First-principles data

TASK predicts that TiMo₃Se₆Te₂ in #44 (pressure: 2 GPa) has a density of states within about 0.4 eV of the Fermi level of 0.389 states/eV per atom.